First-principles data

When a surface Mo atom (bonded to H and 10 Mo, and to C and Al of the adsorbate; 0.1 Å above the adsorbate-free surface's top heavy atom; one of 3 alike) beside intact adsorbed AlEt3 on clean Mo(110) (θ = 0.89 nm⁻²) is calculated with RPBE ΔSCF on r2SCAN+rVV10 geometries (remark: its lab check passed, but had no case like this; at best metastable, as a reacted form is lower), the binding energy of the Mo 3d5/2 photoemission line (zero at the Fermi level, calibrated using one measured line) is 227.77 eV and the EB(Mo 3d5/2) − EB(substrate Mo 3d5/2) is -0.13 eV.